Simulation summary

Compound & Space group & Functional & Energy separation between the two highest valence bands [eV] \\
\hline
C$_{15}$H$_{20}$N$_2$O$_3$ & Cc & r2SCAN+rVV10 & 0.00 \\
Cs$_3$IO$_5$ & Cmcm & r2SCAN & 0.00 \\
Br$_8$LaNaPb$_2$ & P2/m & r2SCAN+rVV10 & 0.04 \\
C$_{15}$H$_8$FNO$_2$ & P$\bar{1}$ & r2SCAN+rVV10 & 0.11 \\
As$_3$In$_4$P & P$\bar{4}$3m & r2SCAN+rVV10 & 0.00 \\
YZn3As3 & Ama2 & r2SCAN & 0.00 \\
C$_{13}$H$_{11}$ClF$_3$NO$_2$ & P$\bar{1}$ & r2SCAN+rVV10 & 0.12 \\
C$_{19}$H$_{16}$BrP & P2$_1$ & r2SCAN+rVV10 & 0.00 \\
C$_6$H$_3$Cl$_2$OTl & P2$_1$/c & r2SCAN+rVV10 & 0.00 \\
BiPtScO6 & P42nm & r2SCAN & 0.00 \\
AgRb$_3$S$_2$ & Ibam & r2SCAN+rVV10 & 0.03 \\
K2NiRh2Se6 & C2/m & r2SCAN & 0.00 \\
Br$_4$CaGa$_2$ & C2/m & r2SCAN+rVV10 & 0.76 \\
CsCl-type BaS & - & r2SCAN+rVV10 & 0.00 \\
Cu$_{2}$GaBSe$_{4}$ & I$\bar{4}$ & r2SCAN & 0.06 \\
CCl$_2$Hg$_2$N$_2$ & P2$_1$/c & r2SCAN & 0.17 \\